Computed values

| Crystal | Space group | Case | Functional | Result |
|---|---|---|---|---|
| Al1 Rh1 Zr1 | No. 189 | - | DFT-PBEsol | ρ_calc 7.268 g/cm³; avg. NN distance rNN 2.636 Å; a 7.084 Å; unit-cell edge length c 3.487 Å; mean bond length between the Rh site and its 9 nearest neighbours 2.704 Å |
| Zr5W4 | I4/mmm | - | DFT-r2SCAN | ρ_calc 11.27 g/cm³; avg. NN distance rNN 2.792 Å; a 10.31 Å; unit-cell edge length c 3.303 Å; avg. 1NN shell distance (Zr site) 3.147 Å |
| As1 Ni5 V1 | No. 123 | - | DFT-PBEsol | ρ_calc 8.403 g/cm³; avg. NN distance rNN 2.400 Å; a 3.532 Å; unit-cell edge length c 6.644 Å; avg. 1NN shell distance (Ni site) 2.519 Å |
| Cr3 Ni1 | No. 223 | (001)-plane biaxial strain: -0.5% | DFT-r2SCAN | ρ_calc 8.159 g/cm³; avg. NN distance rNN 2.280 Å; shortest Ni–neighbor distance in the first coordination shell 2.475 Å; d_max from Ni to its first coordination shell 2.489 Å; strain along the (001) plane normal 0.324 % |